{"compound": "Cl substituting for Al at the metastable form of the coincidence interface of IrAl(110) with O-terminated α-quartz SiO2(0001)", "system": "one solute per 1.27 nm² of interface, lattice-matched at 10:6 surface cells with a 0° twist, mismatch strain of 1.4% and -0.6% taken up by SiO2", "method": "DFT-r2SCAN", "remark": "not checked against measurements; an idealized interface, with no sites tried inside the SiO2; the partner has distorted; the clean interface may be only metastable; the host has moments that may be an artifact; a lower, rearranged form isn't counted; the conductor would break within itself first; the fracture surfaces are metastable; the bare oxygen-rich face may have a lower form", "free-surface segregation energy from a substitutional site in bulk IrAl (negative if bound), solute on the IrAl fracture surface [eV]": -8.63}
{"compound": "Al-for-Ir substitution at the CSL interface of IrAl(110) and WC-type TaN(0001) (Ta-terminated)", "system": "Γ = 1/1.14 nm⁻² (antisite atoms), 9:16 surface-cell registry, azimuthal rotation 5.9°, TaN strained -0.4% and -4.2%", "method": "DFT-r2SCAN", "remark": "not checked against measurements; an idealized interface, with no sites tried inside the TaN; the host has moments that may be an artifact; the conductor would break within itself first", "free-surface segregation energy from a substitutional site in bulk IrAl (negative if bound) (antisite atom on the TaN fracture surface) [eV]": -0.82}